the reaction H2* → 2 H* on Ru(0001) precovered with 11.8 O per nm², 1.02 nm² cell by rev-vdW-DF2 (remark: this method missed its lab check on clean surfaces' barriers; it binds differently on the clean surface) → coverage-induced shift of the transition-state energy from its clean-surface value, both relative to the gas phase 0.68 eV